Calculated properties

Formula	System	Method	Remark	Maximum total ionisation cross section by electron impact [Å²]
gaseous SiF3(dmp)	name: (3-dimethylaminopropyl)trifluorosilane	binary-encounter-Bethe (BEB) theory on Hartree-Fock orbitals with an ωB97M-V threshold	this method missed its lab check	18.9
gaseous Ge(OEt)2	name: diethoxogermanium	binary-encounter-Bethe (BEB) theory on G0W0 levels//ωB97X-D3(BJ)	this method missed its lab check	18.8